First-principles data

formula  case  theory  remark  result
Ta(NH3)I3 adsorbed on N-terminated ε-TaN(10-11)  -  RPBE//rev-vdW-DF2  the same calculation in rev-vdW-DF2 missed its lab check; some starts fell apart, so it may be short-lived  E_f (vs. Ta(s), HI(g), NH3(g), H2(g)) -5.15 eV
single F-for-O substitution in an amorphous oxide with cation composition In:Ga:Zn = 5:1:6  site: O, original coordination: 2 Zn (1.90, 1.93 Å) + 1 In (2.09 Å), Fermi level: CBM, reference states: ½F2 and ½O2  HSE06 (relaxed in HSE06)  a learned potential made the glass; not checked against measurements; one site in one model; includes a lasting rearrangement of the glass  defect formation energy, q = +1 -1.45 eV
Al(CH3)3Cl adsorbed on the Al-terminated Al3Ta(110) surface  -  rev-vdW-DF2  this method missed its lab check  E_f (vs. Al(s), CH4(g), HCl(g), H2(g)) -0.40 eV
oxygen vacancy in amorphous mixed In–Zn oxide, metal ratio In:Zn = 2:1  O site with 2 In + 1 Zn neighbours, averaged over 3 sites, EF = CBM, ½O2 reference  HSE06  a learned potential made the glass; not checked against measurements  defect formation energy, q = +2 1.76 eV
adsorbed CCHCH2CCCHCHC on Rh(211)  -  r²SCAN+rVV10//rev-vdW-DF2  the same calculation in rev-vdW-DF2 missed its lab check; the slab's lower magnetic state isn't used  ΔE_form (ref. CH4(g) and H2(g)) 7.98 eV
Rh(CH3NC(CH2)NCH3)(CO)2 adsorbed on Si-terminated MnP-type RhSi(011) (axes b < a < c)  -  r²SCAN+rVV10//rev-vdW-DF2  the same calculation in rev-vdW-DF2 missed its lab check  E_form (ref. Rh(s), CH4(g), NH3(g), H2O(g), H2(g)) 6.85 eV
atomic H on NH-precovered Mo(110) (12.5 NH/nm²)  slab area 1.12 × 10⁻¹⁴ cm² per cell  optB88-vdW//rev-vdW-DF2  the same calculation in rev-vdW-DF2 missed its lab check on clean surfaces  formation energy referenced to gas-phase H2 -0.35 eV; coverage-induced change in adsorption energy from the clean surface (positive if weaker) 0.32 eV
single N-for-O substitution in an amorphous oxide with cation composition In:Ga:Zn = 5:1:3  O site with Zn–O = 2.10 Å and In–O = 2.10, 2.12, 2.33 Å before defect formation, EF = E_CBM, chemical potentials from ½N2 and ½O2  HSE06 (relaxed in HSE06)  a learned potential made the glass; not checked against measurements, and a related check on crystals missed; one site in one model  defect formation energy, q = +1 5.98 eV; defect formation energy, q = 0 5.02 eV; defect formation energy, q = -1 4.03 eV